The reaction Zr-O + NH3 → Zr-NH2 + H-O of one molecule with one Zr-O bond in Zr2Al2O7 (amorphous) (one typical site: 2.02 Å bond, attacked Zr with 7 O neighbors, leaving O with 1 Al and 2 Zr neighbors, angles to the bond 106° and 121°) was studied in r2SCAN+rVV10 (remark: this method missed its lab check on reaction energies; a learned potential made the glass; other bonds change too; the search is unsure in glasses with a metal; the attacked bond doesn't fully break; includes a lasting rearrangement of the glass), where its Gibbs energy of reaction Δ_rG (25 °C, all partial pressures 1 bar) equals 2.61 eV, its Gibbs energy of reaction Δ_rG (400 °C, all partial pressures 1 bar) equals 3.29 eV and its Gibbs energy of reaction Δ_rG (900 °C, all partial pressures 1 bar) equals 4.16 eV.
The reaction P=O + HCl → P(Cl)-OH of one molecule with one P=O bond in phosphosilicate glass with one P to eight Si (modelled as Si32P4O74) (at one 1.45 Å bond picked for a low transition state and for a low product, with the attacked P bonded to 4 O, and the double bond's O to 1 P) was studied in r2SCAN+rVV10 (remark: this method missed its lab check on reaction energies; the glass is a bond-switching model), where its Gibbs energy of reaction Δ_rG (25 °C, all partial pressures 1 bar) equals 1.25 eV, its Gibbs energy of reaction Δ_rG (400 °C, all partial pressures 1 bar) equals 1.86 eV and its Gibbs energy of reaction Δ_rG (900 °C, all partial pressures 1 bar) equals 2.66 eV.
The reaction Ge-S + NH3 → Ge-NH2 + H-S of one molecule with one Ge-S bond in GeS2 (amorphous) (one bond chosen as representative, 2.23 Å long, coordination 4 S at the attacked Ge and 2 Ge at the leaving S, angle at that S 109°) was studied in r2SCAN+rVV10 (remark: this method missed its lab check on reaction energies; a learned potential made the glass; other bonds change too), where its Gibbs energy of reaction Δ_rG (25 °C, all partial pressures 1 bar) equals 0.98 eV, its Gibbs energy of reaction Δ_rG (400 °C, all partial pressures 1 bar) equals 1.61 eV and its Gibbs energy of reaction Δ_rG (900 °C, all partial pressures 1 bar) equals 2.39 eV.
Within r2SCAN+rVV10, the reaction Si-CH3 + H2S → Si-SH + CH4 of one molecule with one Si-CH3 bond in organosilicate glass (SiCOH) with one methyl group to each Si (modelled as Si22C22O33H66) (at one 1.84 Å bond picked for a low transition state, with the attacked Si bonded to 3 O and 1 C, and the leaving C to 3 H and 1 Si at angles of 111°, 111° and 112° to the bond) (remark: this method missed its lab check on reaction energies; the glass is a bond-switching model) is found to have a reaction free energy (25 °C, 1 bar of each gas, by-product in the gas phase) of -0.57 eV, a reaction free energy (400 °C, 1 bar of each gas, by-product in the gas phase) of -0.51 eV and a reaction free energy (900 °C, 1 bar of each gas, by-product in the gas phase) of -0.42 eV.